Computed values

Fe13Pt3 [Amm2] was studied in DFT (r2SCAN), where its volume per atom equals 12.7 A^3/atom.
Within HSE06+D3, Sr19In2Sn19O40 [C2] is found to have a volume per atom of 19.7 A^3/atom.
SrAgGeTaO6 [P4/nmm] was studied in hybrid DFT (HSE06), where its volume per atom equals 11.6 A^3/atom.
LaCu6Ti4Ru4O24 [Pmm2] was studied in DFT (r2SCAN), where its volume per atom equals 10.4 A^3/atom.
Cs7Ga9S16 [P2] was studied in r2SCAN+rVV10, where its volume per atom equals 29.7 A^3/atom.
V3Ni10Al [C2/m] was studied in DFT (r2SCAN), where its volume per atom equals 11.0 A^3/atom.
NaSnTe [P-3m1] was studied in r2SCAN+rVV10, where its volume per atom equals 36.7 A^3/atom.
Within r2SCAN+U+rVV10, Cu9O8(O2) [P-1] is found to have a volume per atom of 9.9 A^3/atom.